At the r2SCAN+U level, MnGa2O4 (manganese gallate) (C2/m) shows a nearest neighbours (Ga–O) of 1.90 Å and a nearest neighbours (Mn–O) of 2.16 Å.